VPtSe4 (C2/m), sheet, 2 layers; HSE06+D3(BJ) (remark: doubtful: this k-mesh is coarse for a metal); electron affinity 4.84 eV
orthorhombic InAlPAs (Pmm2, orthorhombic), neutral antisite arsenic on the aluminum sublattice (next to 4 As), 32-atom cell, from the pure elements; SevenNet-l3i5 (machine-learned potential); formation energy 1.46 eV
In8Te2Se3S3, arsenic dopant on a selenium site (site 3 of 3) in a sheet, 1 in 6; r2SCAN+rVV10 (remark: doubtful); work function 5.72 eV
SrNiH6 (R-3m), (11-20) surface, 7.0 Å film; DFT-HSE06; distance between the film's outermost nuclei 6.778 Å; shortest distance between two atoms 1.478 Å